DFT results

Compound & Space group & System & Method & Remark & Result \\
\hline
gas-phase dissociation HfMe4 → HfMe3 + CH3 & - & - & CCSD(T)//ωB97X-D3(BJ) & not checked against measurements & ΔE_diss(0 K) 3.50 eV \\
amorphous HfO2 with 6.7 OH per nm² & - & reaction O-H* + Ru(EtCp)2 → O-Ru(EtCp)* + EtCpH (Ru(EtCp)2 = bis(ethylcyclopentadienyl)ruthenium) at a full inhibitor layer of acetylacetone (enol) (bound by Hacac + OH* → C5H7O2* + H2O; 3.3 per nm²), less one molecule per cell,, 1.19 nm² cell & optB88-vdW//r2SCAN+rVV10 & not checked against measurements; one patch of a glass that a learned potential made & ΔE_rxn (separated reactants → adsorbed products) 1.35 eV \\
O_i in low-density a-InGaZnO4 (ρ = 5.24 g/cm³) & - & at a site where it rests at charge 0 as a peroxide ion, with O bonded to Ga at 1.91 Å, Ga at 1.95 Å, and O bonded to In at 2.17 Å, Fermi level at the conduction band minimum, against ½O2 & DD-PBE0 & a learned potential made the glass; not checked against measurements, and a related check on crystals missed; a single hole may be bound too weakly; one site in one model; a lower form of another sort isn't counted & E^f (q = -1) 0.02 eV \\
gaseous Ir(C2H4)2 & - & name: bis(ethylene)iridium & r2SCAN-D4//ωB97X-D3(BJ) & not checked against measurements; a ground state's spin is unsure; the ion may have a lower form & ionization energy (adiabatic) 7.46 eV \\
CsCl-type RuAl & - & Rh incorporated on the Ru sublattice (Rh_Ru) & DFT (PBEsol) & not checked against measurements & triply degenerate eigenvalue of the elastic dipole tensor (> 0 for dilatation of the crystal) -0.3 eV \\
gas-phase reaction Al2(N(CH3)2)6 → 2 Al(N(CH3)2)3 & - & - & RPBE//PBE0-D3(BJ) & not checked against measurements & reaction enthalpy for dissociation at 298 K 72.9 kJ/mol \\
Cr-doped polar orthorhombic Hf0.5Zr0.5O2 (Pca2₁) with Cr on 6.25% of cation sites and charge-compensating vacancies on 1.56% of O sites & - & fully relaxed, single Hf15Zr15Cr2O63 SQS & r2SCAN+rVV10 & - & mean qB(Cr) 1.87 e; mean qB(Hf) 2.72 e; mean qB(Zr) 2.69 e; mean qB(O) -1.35 e \\
rutile GeO2 & P4_2/mnm & germanium–oxygen divacancy (V_Ge–V_O), q = -1, S = 1/2, approximate Cs symmetry & PBEsol on HSE06 geometries & - & total spin population on the Ge atoms -0.02 electrons; total spin population on the O atoms 1.02 electrons \\